When a sulfur divacancy (Vac_S–Vac_S) in zinc-blende ZnS (charge state +2) is calculated with r²SCAN, the Zn Bader charge (one atom, 1.0 Å from the defect center) is 0.39 e, the S Bader charge (one atom, 2.6 Å from the defect center) is -0.94 e, the S Bader charge (one atom, 2.7 Å from the defect center) is -0.94 e, the Zn Bader charge (one atom, 2.8 Å from the defect center) is 0.73 e, the Bader charge of one Zn atom 3.5 Å from the defect center (lower value of the 2 types at that distance) is 0.78 e and the q_Bader(Zn) for one atom 3.5 Å from the defect center (higher of 2 distinct values at this distance) is 0.90 e.

We ran transition-state theory on rev-vdW-DF2//r²SCAN+rVV10 on the reaction PH3(g) → PH2* + H* (dissociative adsorption) at neighbouring atoms of two dimers in one row (bare Ge and bare Ge) on clean (001) surface of silicon with 2×1 periodicity (periodic surface cell, 2.36 nm²) (remark: r2SCAN+rVV10 missed its lab check on barriers; a state with two lone dangling bonds may have a lower, spin-polarized form) and found that its log10 r (r in s⁻¹ per free site), from the gas phase at 1 Torr and 400 °C is 4.0, its log10 r (r in s⁻¹ per free site), from the gas phase at 1 Torr and 600 °C is 3.6, its log10 r (r in s⁻¹ per free site), from the gas phase at 1 Torr and 800 °C is 3.5 and its log10 r (r in s⁻¹ per free site), from the gas phase at 1 Torr and 1000 °C is 3.4.

When the abstraction reaction IrCl(CO)3 + SiCl3 → Ir(CO)3 + SiCl4 in the gas phase is calculated with ωB97X-D3(BJ), the molar reaction entropy ΔrS at T = 298 K and p = 1 bar is -13.8 J/(mol K) and the ΔZPE of reaction is -1.0 kJ mol⁻¹.

When inward diffusion of F at the Al-terminated θ-CuAl2(001) surface (the most weakly bound atom of an adsorbed layer of 5.5 F atoms/nm² (4 per cell), with the others left on the surface, from its most stable site on the surface to that up to 2.15 Å deep) is calculated with RPBE on rescaled rev-vdW-DF2 geometries (remark: not checked against measurements; the saddle leads to a state with another adatom moved), the overall energy barrier without zero-point correction is 1.95 eV.

When SrZrO3 perovskite (2 Na_Sr + 1 O vacancy per 8 f.u.) (unstressed, most stable arrangement identified, Pm space group, pseudo-cubic notation with a ≤ b ≤ c) is calculated with PBEsol (remark: the same calculation in PBEsol on the r2SCAN+rVV10 structure missed its lab check), the ε∞ along a is 4.54, the high-frequency dielectric constant along b is 4.54 and the high-frequency relative permittivity parallel to the c axis is 4.44.

When gaseous Ge(CH2tBu)Cl3 (name: trichloro(neopentyl)germane) is calculated with G0W0@ωB97X-D3(BJ)//ωB97X-D3(BJ) (remark: not checked against measurements), the binding energy of the occupied level numbered 16 from the HOMO, degenerate sets counted once is 22.7 eV, the binding energy of the occupied level numbered 17 from the HOMO, degenerate sets counted once is 24.8 eV, the binding energy of the occupied level numbered 18 from the HOMO, degenerate sets counted once is 26.1 eV and the binding energy of the occupied level numbered 19 from the HOMO, degenerate sets counted once is 26.3 eV.

When an O atom (neighbours Zn at 2.04 Å (which has 4 O), In at 2.14 Å (6 O), In at 2.17 Å (6 O), In at 2.21 Å (6 O)) in indium zinc oxide (amorphous, 2 In per 1 Zn) (sample 8, generated by quenching, no defect introduced, smeared by 1 eV, energy axis anchored to the peak position measured for ZnO) is calculated with r²SCAN with half a core hole (remark: not checked against measurements; a learned potential made the glass), the peak absorption cross section at the oxygen K edge (1st peak out of 4) is 0.96 Mb, the O K-edge XAS intensity at the top of peak 2 of 4 (as a cross section) is 0.83 Mb, the O K-edge absorption cross section at the 3rd of 4 peaks is 1.02 Mb and the photoabsorption cross-section σ at O K-edge peak 4 of 4 is 0.85 Mb.

We ran ωB97M-V//r²SCAN+rVV10 on the reaction Zr* + 4 F* + 4 Al(CH3)3(g) → Zr vacancy + Zr(CH3)4(g) + 4 AlF(CH3)2(g) at a top Zr atom (originally bonded to 6 F) on amorphous form of ZrF4 (1.39 nm^2 surface supercell) (remark: r2SCAN+rVV10 missed its lab check on which materials etch; one site of one small amorphous model) and found that its overall reaction energy per atom removed is 4.35 eV.

We ran PBEsol ΔSCF on r²SCAN+rVV10 geometries on a C atom (in C9H24N3O3Zr; bonded to 2 H, N and C; one of 2 alike) of the adsorbed product of the step O-Zr(NEtMe)3* + O3 → O-Zr(NEtMe)2(NMeCHMe-OOOH)* (earlier: Zr(NEtMe)4 binds at O-H and loses NEtMe as HNEtMe) on (101)-oriented α-cristobalite SiO2 with a single-silanol surface concentration of 4.9 × 10¹⁴ cm⁻² (adsorbate coverage of 0.61 per nm²) (remark: its lab check passed, but had no case like this; the product may have lower forms) and found that its EB(C 1s) (adsorbate-free surface E_vac = 0, calibrated to one experimental line) is 290.72 eV.

We ran HSE06 ΔSCF on r²SCAN+rVV10 geometries on a Cl atom (bonded to Si, and to Al of the surface) of intact adsorbed SiH2Cl2 on bare amorphous Al2O3 (coverage 0.90 per nm²) (remark: its lab check passed, but had no case like this; one small patch, and a learned potential made the glass; at best metastable, as a reacted form is lower) and found that its EB(Cl 2p3/2) (adsorbate-free surface E_vac = 0, calibrated to one experimental line) is 206.82 eV.

We ran r²SCAN on an O atom (bonded to 3 In and 1 Zn; 3.45 Å from the defect) at an O vacancy (charge +2; the missing O was bonded to 2 In and 2 Zn; nearest metals In at 2.2 Å, Zn at 2.3 Å, Zn at 2.5 Å, In at 2.7 Å and Zn at 2.9 Å) in indium zinc oxide (amorphous, 1 In per 1 Zn) (remark: not checked against measurements; a learned potential made the glass; includes a lasting rearrangement of the glass; without the cell's charged background, about 0.2 eV higher per unit of positive charge; with the core hole its sign may differ) and found that its ΔEB(O 1s, initial state) with respect to the pristine-film O average is -0.02 eV and its O 1s binding energy shift in the initial-state approximation, relative to the same atom without the defect is -0.27 eV.

When an O vacancy near the interface of Si4O5N2 on Si(001) (1.3 Å into the Si from interface 2, total charge +1, reaction: Si-H-Si → Si-Si + H on a nearby anion) is calculated with r²SCAN + transition-state theory with a kT/h prefactor (remark: one path at one site in one model; not checked against measurements), the order of magnitude, log10(k/s⁻¹), of the forward rate with zero-point vibrational energy correction at 125 °C is -3.8 and the order of magnitude, log10(k/s⁻¹), of the forward rate with zero-point vibrational energy correction at 400 °C is 3.3.

We ran transition-state theory with Eckart tunneling on PW6B95-D3(BJ)//ωB97X-D3(BJ) on the gas-phase abstraction Al(CH3)2Cl + Br → Al(CH2)(CH3)Cl + HBr (remark: the pair may be trapped as a complex) and found that its log₁₀[k∞(100 °C)/(cm³ molec⁻¹ s⁻¹)] is -16.4, its log₁₀[k∞(200 °C)/(cm³ molec⁻¹ s⁻¹)] is -15.3, its log₁₀[k∞(300 °C)/(cm³ molec⁻¹ s⁻¹)] is -14.6 and its log₁₀[k∞(400 °C)/(cm³ molec⁻¹ s⁻¹)] is -14.0.

We ran r²SCAN on a Ga atom (neighbours O at 1.84, 1.89 and 2.14 Å; H at 1.80 Å; nearest metal Zn at 2.70 Å; 1.8 Å from the defect) with the most spin in its sphere at an O vacancy holding one H (charge 0; as H on metal; the missing O was bonded to 2 Ga and 1 Zn; nearest metals Ga at 1.8 Å, Zn at 2.0 Å, Ga at 2.4 Å, Ga at 2.6 Å and Zn at 3.2 Å) in gallium zinc oxide (amorphous, 2 Ga per 1 Zn) (remark: not checked against measurements; a learned potential made the glass; it may ionize in a larger cell; this method's Ga and In couplings were 30 to 70% too small in two measured radicals; the isotropic part lacks core polarization; this form is never the stable one in HSE06) and found that its ⁶⁹Ga isotropic hyperfine coupling constant is 2345 MHz, its ⁶⁹Ga principal HFCC (smallest in magnitude) is 2279 MHz, its intermediate-magnitude principal value of the ⁶⁹Ga hyperfine tensor is 2286 MHz and its principal value of A(⁶⁹Ga) with the largest magnitude is 2471 MHz.

We ran PBEsol on r²SCAN+rVV10 geometries on a free-standing (001) film of 6 cation layers cut from antipolar orthorhombic (Pbca) HfO2 (indexed on a 10.0 × 5.2 × 5.0 Å cell, bare, doped with 1 Al for Hf and 1 interstitial H per 52 Å² cell, dopants in the outermost cation layer) (remark: the same calculation in r2SCAN+rVV10 missed its lab check) and found that its solute segregation energy E_segr from the film's mid-thickness (negative for favourable segregation) is -1.927 eV per Al.

When the O atom (of those within 4 Å) whose 1s level changes most at an O vacancy holding one H (charge -1; with two electrons trapped on metals) in a-In–Ga–Zn–O with cation ratio In:Ga:Zn = 2:1:3 is calculated with r²SCAN (remark: such values missed their lab check; a learned potential made the glass; most sites may ionize in a larger cell; some sites aren't minima in HSE06; some sites include a lasting rearrangement of the glass; most sites are probably less stable than at charge +1), the ¹⁷O NMR quadrupolar coupling magnitude abs(C_Q), averaged over 25 sites is 3.39 MHz, the ¹⁷O NMR quadrupolar coupling magnitude abs(C_Q), lowest of 25 sites is 1.45 MHz, the maximum absolute nuclear quadrupole coupling constant C_Q of oxygen-17 among 25 sites is 5.86 MHz, the 1σ scatter of absolute ¹⁷O C_Q values over 25 sites is 1.26 MHz, the ¹⁷O NQCC magnitude abs(C_Q), averaged over the 3 sites where it is bonded to 1 In, 1 Ga and 2 Zn is 2.48 MHz and the absolute value of C_Q(¹⁷O), averaged over the 5 sites with 1 In + 2 Zn coordination is 4.40 MHz.

We ran transition-state theory on RPBE with r²SCAN+rVV10's prefactor on a single Cu adatom on Ag(100) (remark: the same calculation in r2SCAN+rVV10 missed its lab check on barriers; the prefactor is assumed, and may be tenfold off) and found that its per-path rate constant for adatom exchange with a surface atom at 25 °C is 1.7e+06 s⁻¹, its per-path rate constant for adatom exchange with a surface atom at 100 °C is 3.2e+07 s⁻¹, its per-path rate constant for adatom exchange with a surface atom at 250 °C is 9.2e+08 s⁻¹ and its per-path rate constant for adatom exchange with a surface atom at 400 °C is 5.9e+09 s⁻¹.

When the reaction H2* + Cl* → HCl* + H* on Si-terminated NiSi2(111) precovered with 9.5 Cl per nm² (cell cross-section 1.15 nm^2) is calculated with rev-vdW-DF2 (remark: this method missed its lab check on clean surfaces' barriers; the surface itself rearranges; the barrier may be too high, as the path starts above the reactants' lowest state; the layer rearranges into a higher form than its reference, and a lower one may exist; DFT didn't follow the whole path), the Ea relative to separately adsorbed reactants is 1.90 eV and the reverse activation barrier from the separately adsorbed products is 1.89 eV.

We ran a mean-field microkinetic model on RPBE//rev-vdW-DF2 (worse than guessing on published processes) on the thermal Ni ALD recipe on Ni(111) with NiCl2 dosed first and AlH3(N(CH3)3) second (doses: 10 Pa for 2 s then 100 Pa for 10 s, with 5 s purges) (remark: this model missed its lab check; growth may be false or begin too cold, as the functionals may put it too far downhill; some by-products' volatility is assumed; unlimited, CVD-like growth from an endless supply of gas, off the film's composition; the co-reactant alone keeps depositing its own metal) and found that its net GPC (Ni, 200 °C) is 38 atoms/nm², its net GPC (Ni, 300 °C) is 41 atoms/nm² and its net GPC (Ni, 400 °C) is 40 atoms/nm².

When InSb (F-43m) with Cd on 6.25% of the In sites (9.0×10²⁰ cm⁻³) (periodic array of neutral dopants, at the undoped r2SCAN+rVV10 lattice, no spin-orbit coupling) is calculated with r²SCAN (remark: not checked against measurements), the number of free holes per dopant atom is 1.

When a Zn atom (bonded to 4 O; 2.44 Å from the defect) at interstitial H (charge +1; as a hydroxyl; nearest metals Zn at 2.3 Å, Zn at 2.4 Å, Zn at 2.4 Å, Zn at 2.6 Å and Ga at 3.6 Å) in gallium zinc oxide (amorphous, 1 Ga per 1 Zn) is calculated with HSE06 on r²SCAN geometries (remark: such values missed their lab check; a learned potential made the glass), the ⁶⁷Zn quadrupolar coupling constant C_Q is 31.7 MHz.

When AuAl2 (Fm-3m, cubic) (C1 fluorite lattice, fully relaxed shear along [110] on the (001) plane) is calculated with r²SCAN (remark: past the first instability in r2SCAN), the change in volume when sheared to 28% strain is 0.9 %.

When the gas-phase oxidative addition Ru(cod)(CO)2 + CH3CH2I → Ru(C2H5)(cod)I(CO)2 (cod: 1,5-cyclooctadiene) is calculated with ωB97X-D3(BJ), the molar reaction entropy ΔrS at T = 298 K and p = 1 bar is -196.9 J/(mol K) and the ΔZPE of reaction is 9.0 kJ mol⁻¹.

When a surface O atom (bonded to 3 Zn; 2.7 Å below the adsorbate-free surface's top heavy atom) beside intact adsorbed SiMe3(NMe2) on fluorinated wurtzite ZnO(10-10) (F coverage 11.9 nm⁻²) (adsorbate coverage of 0.75 per nm²) is calculated with PBEsol ΔSCF on r²SCAN+rVV10 geometries (remark: its lab check passed, but had no case like this; the surface is metastable, as it has a lower form; a bond of the surface opens), the EB(O 1s) (adsorbate-free surface E_vac = 0, calibrated to one experimental line) is 536.58 eV and the binding energy offset of the oxygen 1s photoemission peak from the substrate's own peak is -0.61 eV.